Computed values

SnSiGe₂O₈ in Immm / PBE+D3(BJ) (remark: doubtful: it includes the strain energy of another functional's geometry) / ΔH_mix relative to SnGeO₄ (Cmmm) and SiGeO₄ (Cmmm): 33.59 meV/atom